Calculated properties

Crystal, Case, Functional, Remark, BE(Mo 3d5/2) relative to the Fermi edge with single-line experimental calibration [eV], ΔBE(Mo 3d5/2) vs. the substrate peak [eV]
bare Mo(110), "surface Mo atom (bonded to 10 Mo, and to O of the adsorbate; 0.1 Å above the adsorbate-free surface's top heavy atom; one of 4 alike) beside reacted Si(nPr)(OMe)3 (split into C5H13O2Si (on Mo) and CH3O (on Mo)), coverage 0.65 per nm²", PBEsol ΔSCF on r²SCAN+rVV10 geometries, "its lab check passed, but had no case like this; other products may be lower", 227.79, -0.11